crystal  case  theory  remark  result
a Si vacancy near the interface of SiO2 on Si0.75Ge0.25(001) strained to Si  3.5 Å into the Si0.75Ge0.25 from interface 1, at a site bonded to 1 Ge + 3 Si  HISS  one site in one model; a nearby site is lower; a lower state of another sort isn't counted; includes a wider rearrangement of the stack; not converged with the cell's size; the same calculation in HSE06 missed its lab check  defect transition level (0/-1) above EV of Si0.75Ge0.25 0.64 eV; defect transition level (-1/-2) above EV of Si0.75Ge0.25 1.14 eV
B on Si's site with added H near the interface of pseudomorphic Si0.75Ge0.25 on Si(001)  0.7 Å into the Si from interface 1  HISS  one site in one model; one charge is only metastable; the passivant doesn't stay bonded at the defect; the same calculation in HSE06 missed its lab check  defect transition level (0/-1) above EV of Si0.75Ge0.25 2.09 eV; defect transition level (0/-2) above EV of Si0.75Ge0.25 1.39 eV
Pt-on-Si substitution near the interface of HfO2/SiO2 on Si0.75Ge0.25(001) coherently strained to Si  3.1 Å below interface 1 on the Si0.75Ge0.25 side, top SiO2/Si0.75Ge0.25(001) interface  HISS  one site in one model  defect transition level (0/-1) above EV of Si0.75Ge0.25 0.69 eV